Computed values

LDA on rescaled PBEsol geometries gives the step edge parallel to [0001] between (10-10) terraces of Co (P63/mmc) (monolayer-high step on the unreconstructed (2-1-10) vicinal surface, 3.7 Å wide terraces with closely spaced top two planes, edge termination second lowest in PBEsol energy, with 5-fold coordinated Co as its least coordinated atom) (remark: such dipoles came out smaller than the few measured ones) a step dipole per period along the edge (positive values lower the work function) of 0.287 D.